We ran r2SCAN meta-GGA on orthorhombic SrSiOSe2 (No. 19) and found that its D_calc is 4.056 g/cm^3, its nearest-neighbor distance averaged over all atoms is 2.073 Å, its cell length a is 4.637 Å, its unit-cell parameter b is 8.300 Å, its c lattice constant is 12.32 Å and its average Si-site bond length (2 nearest neighbors) is 1.660 Å.
We ran DFT (PBEsol) on cubic SrCrF6 (No. 225) and found that its D_calc is 2.813 g/cm^3, its nearest-neighbor distance averaged over all atoms is 1.893 Å, its cell length a is 8.428 Å and its average Cr-site bond length (6 nearest neighbors) is 1.822 Å.
We ran r2SCAN meta-GGA on tetragonal NbSe (No. 129) and found that its D_calc is 7.074 g/cm^3, its nearest-neighbor distance averaged over all atoms is 2.680 Å, its cell length a is 3.463 Å, its c lattice constant is 6.728 Å and its average Se-site bond length (4 nearest neighbors) is 2.680 Å.
When triclinic Rb4In4As3P (No. 1) is calculated with HSE06 hybrid DFT, the D_calc is 4.445 g/cm^3, the nearest-neighbor distance averaged over all atoms is 2.925 Å, the cell length a is 6.065 Å, the unit-cell parameter b is 8.653 Å, the c lattice constant is 9.212 Å and the average Rb-site bond length (4 nearest neighbors) is 3.461 Å.
When orthorhombic Cu2SnTe3 (No. 36) is calculated with r2SCAN meta-GGA, the D_calc is 6.055 g/cm^3, the nearest-neighbor distance averaged over all atoms is 2.608 Å, the cell length a is 12.95 Å, the unit-cell parameter b is 7.454 Å, the c lattice constant is 7.146 Å and the average Cu-site bond length (4 nearest neighbors) is 2.576 Å. In the lab, Cu2SnTe3 (cubic, F-43m) shows a density of 6.29 g/cm³ (X-ray density from lattice parameters).
We ran r²SCAN+D3(BJ) on tetragonal CFN (No. 107) (remark: doubtful) and found that its D_calc is 1.562 g/cm^3, its cell length a is 4.230 Å and its c lattice constant is 5.348 Å.
We ran r2SCAN meta-GGA on rhombohedral Pb3CdSe2Te2 (No. 166) and found that its D_calc is 7.872 g/cm^3, its nearest-neighbor distance averaged over all atoms is 3.084 Å, its cell length a is 4.405 Å, its c lattice constant is 43.20 Å and its average Cd-site bond length (6 nearest neighbors) is 2.938 Å.
We ran r²SCAN+rVV10 on tetragonal FeGeOS (No. 129) and found that its D_calc is 3.865 g/cm^3, its nearest-neighbor distance averaged over all atoms is 2.204 Å, its cell length a is 3.427 Å, its c lattice constant is 12.91 Å and its avg. 1NN shell distance (Fe site) is 2.379 Å.
We ran DFT (PBEsol) on Ta3Y2S6 (R32) and found that its D_calc is 7.532 g/cm^3, its nearest-neighbor distance averaged over all atoms is 2.525 Å, its cell length a is 5.772 Å, its c lattice constant is 20.93 Å and its average Y-site bond length (9 nearest neighbors) is 2.929 Å.
When tetragonal Sc2Ti2CdSb (No. 107) is calculated with r2SCAN meta-GGA, the D_calc is 5.406 g/cm^3, the nearest-neighbor distance averaged over all atoms is 2.911 Å, the cell length a is 4.069 Å, the c lattice constant is 15.58 Å and the average Cd-site bond length (9 nearest neighbors) is 2.940 Å.
We ran DFT (PBEsol) on hexagonal NiSnPd3Al (No. 187) and found that its D_calc is 9.821 g/cm^3, its nearest-neighbor distance averaged over all atoms is 2.541 Å, its cell length a is 4.342 Å, its c lattice constant is 5.424 Å and its average Sn-site bond length (11 nearest neighbors) is 2.745 Å.
When tetragonal Pd8Mn (No. 139) (AFM stacking of FM (101) layers) is calculated with DFT (PBEsol), the D_calc is 11.60 g/cm^3 and the nearest-neighbor distance averaged over all atoms is 2.706 Å.